AlFeRuCr in F-43m
functional: MACE-MPA-0 (machine-learned potential)
volume: 13 Å³/atom

NiCoMn5 in R3m, (0001) biaxial strain, ε = -1%
functional: r²SCAN+rVV10
theoretical band gap: 0.0 eV

Ba3WO6 in Fm-3m, at 5 GPa
functional: HSE06
theoretical smallest direct gap: 4.241 eV
hole mass (harmonic mean over directions): 0.904 m_e

MoV2Te6 in P-6m2
functional: rev-vdW-DF2
formation energy: -0.3 eV/atom

Pb2Sn2MgCdS6 in C2
functional: optB88-vdW
mean electron effective mass: 0.31 m_e

BaTeH6 in C2
functional: PET-MAD-S 1.6 (machine-learned potential)
remark: without LO-TO splitting
highest zone-center phonon frequency: 1811 cm-1

Au9CoAg2 in C2/m
functional: WC
remark: doubtful: it includes the strain energy of another functional's geometry
formation energy: 0.1 eV/atom

Al3Pd2 in P63/mmc
functional: rMS-RPBEl
volume: 17 Å³/atom

PtZnRh6 in Cmmm
functional: MACE-MPA-0 (machine-learned potential)
volume: 14 Å³/atom

ZnRu5Hf4 in P4/mmm
functional: r²SCAN
density of states within about 0.2 eV of the Fermi level: 0.329 states/eV per atom
shear modulus (Hill average): 104.7 GPa
Young's modulus (Hill average): 268.8 GPa
elastic constant C11: 381.7 GPa
elastic constant C12: 126.1 GPa
elastic constant C13: 114.2 GPa

GaCo2YCa in Imm2
functional: vdW-DF-cx
density of states within about 0.2 eV of the Fermi level: 0.848 states/eV per atom

carbon dioxide (CO2) in Pbcn, pressurized to 0.5 GPa
functional: rev-vdW-DF2
mean electron effective mass: 0.73 m_e